Simulation summary

1. SrHg2Si2 (space group I4/mmm): HSE06 V/N 23 Å³ per atom
2. ScNbO4 (space group Cmc21), +1.6% biaxial strain in the (001) plane: HSEsol V/N 13 Å³ per atom
3. SrIn2I4 (space group C2/m), at 2 GPa: r²SCAN+SOC V/N 39 Å³ per atom
4. TaCuNi (space group P63/mmc): r²SCAN V/N 13 Å³ per atom